- C migration along the Si⁰-Si³⁺-O path at the Si(110)/SiO2 interface (model H, entry 38, Si-Si bond length 2.33 Å, Si-O-Si angle 137°): PET-MAD (a learned potential) energy of formation relative to the atom in the silicon crystal 0.288 eV, reaction energy ΔE for the diffusion step 4.46 eV